DFT results

- In vacancy near the In-terminated InP(001)/Al2O3 interface, InP side of interface 1 (upper cation-terminated (001) face, against Al2O3), 6.5 Å deep, coordinated by 4 P: hybrid DFT (HSE06) (remark: one site in one model; one charge is only metastable; the defect moves or rebonds away from this site; this method missed its lab check; includes rebonding) vertical level above valence band of InP (charge 0 to -1) 1.75 eV, relaxation energy after the vertical transition (charge 0 to -1) 0.40 eV, vertical level above valence band of InP (charge -1 to 0) 0.61 eV, relaxation energy after the vertical transition (charge -1 to 0) 0.74 eV, mass-weighted displacement ΔQ between the charge states (0/-1) 13.7 amu^½ Å